{"formula": "Na2BiSbSe4", "sg": "Imma", "xc": "PBE+rVV10L", "remark": "doubtful: it includes the strain energy of another functional's geometry", "energy of mixing ΔE_mix (reference states: NaBiSe2 and NaSbSe2, both in space group Fd-3m) [meV/atom]": 1.059}